First-principles data

We ran PET-OMat-S (machine-learned potential) on orthorhombic intermetallic Zn4GaSn (Pmmm, orthorhombic) (remark: without LO-TO splitting) and found that its highest Γ-point phonon frequency is 152 cm-1.
When AgZnPO4 (I-4) is calculated with r2SCAN+D3(BJ), the formation energy is -1.79 eV per atom.